When orthorhombic Ga₂PtLa₅ (space group Pbam, no. 55) is calculated with DFT-r2SCAN, the free-carrier plasma energy without interband screening is 2.06 eV, the minimum unscreened plasma energy over polarizations is 1.81 eV, the lowest plasmon energy ħω_pl is 11.93 eV, the localised surface plasmon Q factor (−ε1/ε2) for 633 nm light is 0.30, the opaque-surface solar absorptance α_sol is 39 % and the T_lum (film thickness 10 nm) is 27 %.
We ran DFT-r2SCAN on orthorhombic Ga₅Cu₃Ca₂ (space group Ibam, no. 72) and found that its free-carrier plasma energy without interband screening is 5.32 eV, its minimum unscreened plasma energy over polarizations is 5.20 eV, its lowest plasmon energy ħω_pl is 13.28 eV, its localised surface plasmon Q factor (−ε1/ε2) for 633 nm light is 0.54, its opaque-surface solar absorptance α_sol is 30 % and its T_lum (film thickness 10 nm) is 29 %.
When hexagonal Zn₂Cu₃La (space group P6/mmm, no. 191) is calculated with DFT-r2SCAN, the free-carrier plasma energy without interband screening is 5.14 eV, the minimum unscreened plasma energy over polarizations is 4.09 eV, the lowest plasmon energy ħω_pl is 12.23 eV, the localised surface plasmon Q factor (−ε1/ε2) for 633 nm light is 1.0, the opaque-surface solar absorptance α_sol is 30 % and the T_lum (film thickness 10 nm) is 40 %.
When InGa14Al (space group Amm2) is calculated with DFT-r2SCAN, the free-carrier plasma energy without interband screening is 10.18 eV, the minimum unscreened plasma energy over polarizations is 9.78 eV, the lowest plasmon energy ħω_pl is 13.54 eV, the localised surface plasmon Q factor (−ε1/ε2) for 633 nm light is 3.3, the opaque-surface solar absorptance α_sol is 7 % and the T_lum (film thickness 10 nm) is 8 %.